DD-RSH-CAM run on Al7BN8 [Cm], Mg on Al's site, an ordered alloy, on the 4b site with 4 N neighbours at a mean 1.90 Å finished: d_min(Mg–N), q = +3 = 1.88 Å, off-centre displacement of the Mg atom at charge +3 = 0.30 Å, d_min(Mg–N), q = +2 = 1.91 Å, off-centre displacement of the Mg atom at charge +2 = 0.27 Å, d_min(Mg–N), q = +1 = 1.93 Å, off-centre displacement of the Mg atom at charge +1 = 0.20 Å
r2SCAN+rVV10 run on h-boron nitride [#194], interstitial Mg (Mg_i) (remark: this charge state isn't settled) finished: d_min(Mg–N), q = -1 = 2.07 Å
r2SCAN run on Al3YN4 [#8], Mg dopant on an Al site (MgAl), ordered alloy, Wyckoff position 2a, coordinated by 4 N at an average distance of 1.95 Å (remark: this charge state isn't settled) finished: d_min(Mg–N), q = +2 = 2.01 Å, off-centre displacement of the Mg atom at charge +2 = 0.65 Å